Si dangling bond (backed by two Si and one O) with added CH3 near the interface of HfO2/SiO2 on Si(001), bottom interface Si(001)/SiO2, no. 4, 0.5 Å on the Si side | r2SCAN meta-GGA (remark: one site in one model; the site was built around H, so may be tight; a lower structure may be missing; its depth differs with its charge; not checked against measurements) | CH3 binding energy (positive = bound) vs. the free radical, charge state 0 before and after: 3.41 eV | binding energy relative to the gas-phase CH3 radical (positive when bound), Fermi energy at the VBM of Si: 3.41 eV | CH3 binding energy vs. the free radical, positive when bound, E_F at Si mid-gap: 3.41 eV | ΔE_b (positive if bound) vs. free •CH3, E_F = E_c of Si: 3.41 eV